First-principles data

AM05 run on CaLaInSn (space group F-43m), neutral Sn interstitial, 32-atom cell, from the pure elements (remark: doubtful: it includes the strain energy of another functional's geometry) finished: ΔE_f = 0.75 eV
hybrid DFT (HSE06) run on (0001)-oriented W₅Ta₂ surface (space group R3̄m), 19.3 Å thick (remark: doubtful: it includes the strain energy of another functional's geometry) finished: γ_surf = 3.85 J/m2
PBEsol+DMFT run on NbTe₂ (space group P6₃/mmc) finished: maximum PM-phase persistent d-shell moment = 0.265 μB, maximum short-time (τ = 0) d-shell moment = 1.776 μB, QP mass enhancement = 1.153
DFT (r2SCAN) run on Rh₃Nb₁₃ (space group Amm2), Ag dopant on a Rh site (Ag_{Rh}) (next to 12 Nb and 2 Rh), 1-in-6 replacement finished: substitution energy = 1.72 eV
hybrid DFT (HSE06) run on SnPb₃S₄ (space group P2₁/m), Sb dopant on a Pb site (Sb_{Pb}) (site 2 of 3), 1-in-12 replacement finished: calculated largest spacing between adjacent energy levels near the Fermi level = 0.757 eV, calculated energy separation between the highest filled and lowest empty states = 0.000 eV
DFT-PBEsol run on (110)-oriented RuHfSc₄ surface (space group P4/mmm), 6.8 Å thick finished: γ_surf = 1.52 J/m2
DFT-PBEsol run on Ni₃Mg₂O₈ (space group C2/m) finished: heat of formation = -1.43 eV/atom
HISS run on GdSeO3Cl (space group Pnma) finished: calculated band gap E_g = 6.61 eV